Simulation summary

Crystal & Theory & Remark & Result \\
\hline
amorphous La0.44Hf0.3Pb0.2Si0.06O1.58 & r²SCAN with HSE06's shift & a learned potential made the glass & calculated Tauc optical gap 3.52 eV; refractive index n at λ = 633 nm 2.109 \\
amorphous Hf0.52Si0.28Ba0.2O1.8 & r²SCAN with HSE06's shift & a learned potential made the glass & calculated Tauc optical gap 5.83 eV; refractive index n at λ = 633 nm 1.847 \\
amorphous Si64Ca28Al8 oxide & r²SCAN with HSE06's shift & a learned potential made the glass & calculated Tauc optical gap 6.46 eV; refractive index n at λ = 633 nm 1.580 \\
amorphous ZrLaOxNy (Zr:La = 62:38, O:N = 78:22) & r²SCAN with HSE06's shift & a learned potential made the glass & calculated Tauc optical gap 3.66 eV; refractive index n at λ = 633 nm 2.280 \\
amorphous Si56B28Ba16 oxynitride with 48% N & r²SCAN with HSE06's shift & a learned potential made the glass & calculated Tauc optical gap 4.86 eV; refractive index n at λ = 633 nm 1.747 \\
amorphous Zn0.52Si0.3W0.18O1.66 & r²SCAN with HSE06's shift & a learned potential made the glass & calculated Tauc optical gap 4.16 eV; refractive index n at λ = 633 nm 1.800 \\
amorphous SiAlOxNy (Si:Al = 63:37, O:N = 65:35) & r²SCAN with HSE06's shift & a learned potential made the glass & calculated Tauc optical gap 5.41 eV; refractive index n at λ = 633 nm 1.732 \\
amorphous SiBAlOxNy (Si:B:Al = 70:21:9, O:N = 30:70) & r²SCAN with HSE06's shift & a learned potential made the glass & calculated Tauc optical gap 4.62 eV; refractive index n at λ = 633 nm 1.850 \\
amorphous Se0.6S0.3As0.1 & r²SCAN with HSE06's shift & a learned potential made the glass; this method failed a lab check: Tauc gap, between like materials & calculated Tauc optical gap 1.57 eV \\
amorphous Ge25Se20Te55 & r²SCAN with HSE06's shift & a learned potential made the glass; this method failed a lab check: Tauc gap, between like materials & calculated Tauc optical gap 0.792 eV \\
amorphous Ge11S50Te39 & r²SCAN with HSE06's shift & a learned potential made the glass; this method failed a lab check: Tauc gap, between like materials & calculated Tauc optical gap 0.729 eV \\
amorphous Ge15Se13Si22Te50 & r²SCAN with HSE06's shift & a learned potential made the glass; this method failed a lab check: Tauc gap, between like materials & calculated Tauc optical gap 0.982 eV \\
amorphous As16Ge32Se12Te40 & r²SCAN with HSE06's shift & a learned potential made the glass; this method failed a lab check: Tauc gap, between like materials & calculated Tauc optical gap 0.623 eV \\
amorphous SiAlBOxNy (Si:Al:B = 45:35:20, O:N = 70:30) & r²SCAN with HSE06's shift & a learned potential made the glass & calculated Tauc optical gap 5.31 eV; refractive index n at λ = 633 nm 1.708 \\
amorphous Si0.66B0.34O1.83 & r²SCAN with HSE06's shift & a learned potential made the glass & calculated Tauc optical gap 8.28 eV; refractive index n at λ = 633 nm 1.448 \\
amorphous AlSiBOxNy (Al:Si:B = 39:35:26, O:N = 88:12) & r²SCAN with HSE06's shift & a learned potential made the glass & calculated Tauc optical gap 6.22 eV; refractive index n at λ = 633 nm 1.609 \\
amorphous Si83B17 oxynitride with 52% N & r²SCAN with HSE06's shift & a learned potential made the glass & calculated Tauc optical gap 5.00 eV; refractive index n at λ = 633 nm 1.774 \\
amorphous Si50Al36Ca14 oxynitride with 30% N & r²SCAN with HSE06's shift & a learned potential made the glass & calculated Tauc optical gap 5.44 eV; refractive index n at λ = 633 nm 1.738 \\
amorphous Se15Sn10Te75 & r²SCAN with HSE06's shift & a learned potential made the glass; this method failed a lab check: Tauc gap, between like materials & calculated Tauc optical gap 0.504 eV \\
amorphous B0.52Si0.48O1.74 & r²SCAN with HSE06's shift & a learned potential made the glass & calculated Tauc optical gap 8.07 eV; refractive index n at λ = 633 nm 1.477 \\
amorphous Ge40S45Se5Te10 & r²SCAN with HSE06's shift & a learned potential made the glass; this method failed a lab check: Tauc gap, between like materials & calculated Tauc optical gap 1.39 eV \\
amorphous Al0.91Hf0.09O1.545 & r²SCAN with HSE06's shift & a learned potential made the glass & calculated Tauc optical gap 6.01 eV; refractive index n at λ = 633 nm 1.724 \\
amorphous Ge10Sb46Se44 & r²SCAN with HSE06's shift & a learned potential made the glass; this method failed a lab check: Tauc gap, between like materials & calculated Tauc optical gap 0.786 eV \\
amorphous Si0.5K0.3B0.12P0.08O1.53 & r²SCAN with HSE06's shift & a learned potential made the glass & calculated Tauc optical gap 6.55 eV; refractive index n at λ = 633 nm 1.469 \\